First-principles data

HSE06 gives monoclinic Cd2SrK2Te4 in C2/m, monoclinic a ΔEf of -1.10 eV per atom.

r2SCAN predicts that tetragonal CdAu2SiSe4 in I-42m, tetragonal has a ΔEf of -0.28 eV per atom.

r2SCAN predicts that tetragonal Au7Mn in I4/mmm, tetragonal has a ΔEf of -0.09 eV per atom.

HSE06+D3(BJ) gives triclinic C14H14N4Se6 in P-1, triclinic (remark: doubtful: it includes the strain energy of another functional's geometry) a ΔEf of 0.09 eV per atom.

PET-MAD-S 1.6 (machine-learned potential) predicts that MgCdHg2Se4 in P4mm has a ΔEf of -0.57 eV per atom.

PET-OMAD-S (machine-learned potential) gives trigonal Mo5WN3 in P3m1, trigonal a ΔEf of -0.44 eV per atom.

PBEsol predicts that orthorhombic Fe11Si in Cmmm, orthorhombic has a ΔEf of -0.12 eV per atom.

r2SCAN+D3(BJ) gives trigonal SnTiS2Se2 in P-3m1, trigonal a ΔEf of -0.94 eV per atom.

optB86b-vdW predicts that tetragonal PtW8 in I4/mmm, tetragonal (remark: doubtful: it includes the strain energy of another functional's geometry) has a ΔEf of 0.10 eV per atom.

rSCAN predicts that cubic Hg3SnS4 in P-43m, cubic (remark: doubtful: it includes the strain energy of another functional's geometry) has a ΔEf of -0.22 eV per atom.

PBEsol gives hexagonal Co12Mo2WTi in P-6m2, hexagonal a ΔEf of -0.17 eV per atom.

Experiment gives SnSe2 (P-3m1) a formation enthalpy of -124.7 kJ/mol (298 K). SG4 gives hexagonal SnSe2 in P63/mmc, hexagonal (remark: doubtful: it includes the strain energy of another functional's geometry) a ΔEf of -0.17 eV per atom.